First-principles data

indium monoarsenide (InAs), iron atom occupying an indium lattice site, 1×10^20 uncharged defects per cm³, each with 5 unpaired electrons | HSE06 (partly with r²SCAN force constants) + T-matrix and Boltzmann transport (remark: the same calculation in r2SCAN missed its lab check; leaves out scattering by the defect's spin or reorientation) | mean phonon-defect scattering rate (0.5 THz): 0.056 ns⁻¹ | mean phonon-defect scattering rate (1 THz): 1.3 ns⁻¹ | mean phonon-defect scattering rate (1.5 THz): 11 ns⁻¹ | mean phonon-defect scattering rate (2 THz): 55 ns⁻¹
a-HfO₂ with 6.7 F/nm², ligand transfer F* + SiCl4 → Cl* + SiFCl3, which hands Cl to a top Hf atom (originally bonded to 5 F and 1 O), periodic surface cell, 1.19 nm² in area | transition-state theory on ωB97M-V//r²SCAN+rVV10 (remark: r2SCAN+rVV10 missed its lab check on barriers; one patch of a glass that a learned potential made; the surface is metastable, as it has a lower form) | log10 of the rate of crossing the barrier in s⁻¹ (from the gas at 1 Torr, per free site, 150 °C): -1.8 | log10 of the rate of crossing the barrier in s⁻¹ (from the gas at 1 Torr, per free site, 250 °C): -1.4 | log10 of the rate of crossing the barrier in s⁻¹ (from the gas at 1 Torr, per free site, 350 °C): -1.0 | log10 of the rate constant of crossing the barrier in s⁻¹ (from the adsorbed state, 150 °C): 2.0 | log10 of the rate constant of crossing the barrier in s⁻¹ (from the adsorbed state, 250 °C): 3.8 | log10 of the rate constant of crossing the barrier in s⁻¹ (from the adsorbed state, 350 °C): 5.0
N(Al)3 dangling-bond defect near the Al₀.₂₅Ga₀.₇₅N(0001)/Al₂O₃ interface, 1.1 Å into the Al0.25Ga0.75N from interface 2, the N face, (000-1), of Al0.25Ga0.75N against Al2O3, total charge 0, reaction: N• + H2 → N-H + H | HSE06 (remark: one path at one site in one model; the H2 is bound to the site; the released atom ends up bonded, not free; a doubtful saddle; no saddle lies above both ends; not checked against measurements) | energy of the transition state relative to the neutral dangling bond alone and H2 in the gas: 0.60 eV
Cl on O's site in amorphous In-Ga-Zn oxide (In:Ga:Zn = 3:1:1), mean over sites, Fermi level at the conduction band minimum, against ½Cl2 and ½O2 | HSE06 (remark: a learned potential made the glass; not checked against measurements; the sites that gave a value needn't be typical; some sites trap no further electrons; some of its traps are shallow in r2SCAN, and may ionise in a larger cell) | formation energy (charge -1): 3.30 eV
gaseous SbH2(iPr)⁻, doublet, anion of: dihydrido(isopropyl)antimony | ωB97X-D3(BJ) (remark: the ion is at best metastable) | shortest Sb-H distance (center to ligand): 1.733 Å | longest Sb-H distance (center to ligand): 1.825 Å | Sb-C distance (center to ligand): 2.371 Å | smallest C-Sb-H angle: 82 degrees | largest C-Sb-H angle: 137 degrees | H-Sb-H angle: 85 degrees
indium gallium zinc oxide (InGaZnO₄) (space group P2/m), nitrogen interstitial, cation-ordered structure, total magnetic moment 2 μB for q = +1 and 1 μB for q = 0, metastable configuration at q = +1 | DD-r²SCAN (remark: one charge is never the lowest (negative U); such values missed their lab check) | vertical emission energy if radiative (electron capture at charge +1): 0.11 eV | vertical photoionization energy (electron release from charge 0): 3.01 eV | vertical emission energy if radiative (hole capture at charge 0): 1.07 eV | vertical photoionization energy (hole release from charge +1): 3.97 eV
ceria (ceric oxide), nitrogen atom occupying an oxygen lattice site | HSE06 (remark: r2SCAN misplaces the host's 4f levels; the host's gap may be too narrow; not checked against measurements) | transition level above valence band (+4/+2): 1.66 eV | transition level below conduction band (+4/+2): 1.97 eV
BiMe3 adsorbed on bare Cu(111), molecularly adsorbed at 1.14 per nm² | rev-vdW-DF2 (remark: the same calculation in r2SCAN+rVV10 missed its lab check) | adsorption energy (negative if bound): -0.92 eV
amorphous SiO2 with 4.1 OH per nm², reaction [C2F3O2]* + HfCl4 → Cl* + [C2F3O2]HfCl3 at a full inhibitor layer of CF3COOH (bound by CF3COOH + OH* → C2O2F3* + H2O; 3.4 per nm²), 1.45 nm² cell, gas at 10 Pa | transition-state theory on r²SCAN+rVV10 (remark: not checked against measurements; an unconfirmed saddle; one patch of a glass that a learned potential made; the slab has a lower form; with estimated vibrations) | log10 of the net rate per site in s⁻¹, ignoring competing reactions (150 °C): -8.4 | log10 of the net rate per site in s⁻¹, ignoring competing reactions (250 °C): -7.0 | log10 of the net rate per site in s⁻¹, ignoring competing reactions (350 °C): -6.0
gaseous Y(SiH3)3, name: tris(silyl)yttrium | ωB97M-V//ωB97X-D3(BJ) | Si 3p share of the orbital emptied by vertical ionization: 64 % | Y 4d share of the orbital emptied by vertical ionization: 14 % | H 1s share of the orbital emptied by vertical ionization: 9 % | Si 3s share of the orbital emptied by vertical ionization: 7 % | share of the orbital emptied by vertical ionization that lies outside the free atoms' occupied shells: 5 % | root-mean-square radius of the orbital emptied by vertical ionization: 2.4 Å
loss of H⁻ from CoHF on gas-phase electron attachment to leave neutral CoF | r²SCAN-D4//ωB97X-D3(BJ) (remark: not checked against measurements; a ground state's spin is unsure) | thermochemical threshold energy at 0 K: 2.17 eV
cluster of 4 Ir atoms on pristine, unpassivated wurtzite ZnO(10-10), prior to any reaction with the substrate | PBEsol (remark: the same calculation in r2SCAN+rVV10 missed its lab check; rests on an intact structure that is metastable against reacting with the surface; the flat form isn't level) | energy of the heaped or upright form less the flat-lying form: 0.14 eV